intermetallic Mo₂Zn₃Ga (P6₃/mmc), (10-12) surface | r2SCAN | surface energy σ 1.87 J m-2
Li₅Sr₃Si₄ (lithium strontium silicide) (P-6), (11-20) surface | r²SCAN+rVV10 | surface energy σ 0.38 J m-2
Zn₁₂GaAl₃Sb₈Te₁₀ (P1), (01-1) surface | r2SCAN (remark: may be polar) | surface energy σ 0.41 J m-2
Cs₅TlSc₂(BO₃)₄ (P-3m1), (0001) surface | r2SCAN | surface energy σ 0.22 J m-2
intermetallic CoNiBe₂ (P4/mmm), (001) surface, ISPIN = 1 | r2SCAN | surface energy σ 2.92 J m-2
Zr₂P₄O₁₃S (C2), (11-1) surface | r²SCAN+rVV10 (remark: may be polar) | surface energy σ 1.32 J m-2
YAu₈Sc₇S₁₆ (yttrium gold scandium sulfide) (Pm), (100) surface | r2SCAN | surface energy σ 0.39 J m-2
TiMoH₂S₂ (Pmc2₁), (111) surface | r²SCAN+rVV10 | surface energy σ 1.20 J m-2
W₂ReC₃ (tungsten rhenium carbide) (P-6m2), (10-11) surface | r2SCAN | surface energy σ 3.54 J m-2
sulvanite-type Cu₃TaSe₄, (310) surface | r²SCAN+rVV10 (remark: may be polar) | surface energy σ 0.78 J m-2
CaDy2Ta2WN6 (C2221), (001) surface | r2SCAN (remark: may be polar) | surface energy σ 2.17 J m-2
CsYZnTe3 (Cmcm), (010) surface | r2SCAN | surface energy σ 0.22 J m-2
CoCrO₃ (cobalt chromium oxide) (R-3), (0001) surface | r2SCAN | surface energy σ 1.94 J m-2
ZrW₂N₄ (zirconium tungsten nitride) (P-31m), (10-12) surface | r2SCAN | surface energy σ 2.34 J m-2
TlPbZrTaO₆ (R3m), (11-26) surface | r2SCAN | surface energy σ 0.88 J m-2
InSbTe₃ (Pnma), (001) surface | r²SCAN+rVV10 | surface energy σ 0.14 J m-2
Li₅Cu₂Si₂ (lithium copper silicide) (P-3m1), (10-11) surface | r2SCAN | surface energy σ 0.67 J m-2
V4SiC3 (P63/mmc), (10-12) surface | r2SCAN | surface energy σ 1.95 J m-2
GeSiB38As38 (P1), (10-10) surface | r2SCAN (remark: may be polar) | surface energy σ 1.81 J m-2
ZnAlAsS (R3m), (11-20) surface | r2SCAN | surface energy σ 0.66 J m-2
wurtzite-derived Mg₂SbN₃, (110) surface | r²SCAN+rVV10 | surface energy σ 1.93 J m-2
β-FeP₄, (110) surface, ISPIN = 1 | r2SCAN (remark: may be polar) | surface energy σ 1.42 J m-2
intermetallic W₃Al (Fm-3m), (111) surface | r2SCAN | surface energy σ 2.95 J m-2
KGa₃Al₂SnP₆ (P6₃mc), (0001) surface | r2SCAN (remark: may be polar) | surface energy σ 0.61 J m-2